Simulation summary

GaAl2PAs2 (Imm2), biaxially strained by -1% in the (100) plane by PET-OMat-S+D3(BJ) (machine-learned potential) → energy relative to the unstrained cell 2.069 meV/atom, mean in-plane stress, positive in tension -1.545 GPa